DFT results

r2SCAN meta-GGA run on V5Co (space group Cmmm), (010) surface, 12.2 Å film finished: average nearest-neighbour interatomic distance = 2.464 Å, vertical distance between the film's topmost and bottommost nuclei = 10.11 Å, minimum distance between any two atoms = 2.416 Å
r2SCAN meta-GGA run on rhombohedral KNbO3 (space group R3m), Mg substituting for Nb, 14.3% Mg finished: lattice parameter along the a axis = 5.699 Å, length of lattice vector c = 6.980 Å, average bond length at the dopant site (6 nearest neighbors) = 2.088 Å, per-atom volume change ΔV/V_0 = 0.583 %
DFT-LDA run on Hg3Cd4S6Se (space group #1), Te(S) center (site 6 of 6), 1 out of 12 finished: computed E_LUMO − E_HOMO = 0.060 eV
DFT (PBEsol) run on Sr4Ba2N3H3 (space group #12) finished: formation energy = -0.6 eV/atom
HSE06 hybrid DFT run on FrVN2 (space group Fd-3m), Nb substituting for V, 1 in 8 finished: computed largest eigenvalue gap in the neighborhood of the Fermi level = 1.363 eV, computed E_LUMO − E_HOMO = 1.363 eV
r²SCAN+rVV10 run on Bi2Ag2O2SSe (space group #99), P(Se) center, 1 out of 4 finished: net spin magnetization integrated over the cell = 1 Bohr magnetons, highest spin moment of any atom = 0.323 Bohr magnetons
r²SCAN+D3(BJ) run on ordered HfSnS3.5Se0.5 (space group #6), V(S)^{×} center (site 6 of 7), calculated in a cell of 24 atoms finished: avg. 1NN radial relaxation around the defect (+ outward, − inward) = -0.124 Å, largest displacement of a host atom = 1.082 Å
PET-OMAD-S (machine-learned potential) run on Ba2Pt6SnGe (space group C2/m), neutral Pt interstitial, 30-atom cell, from the pure elements finished: formation energy E_f = 0.3 eV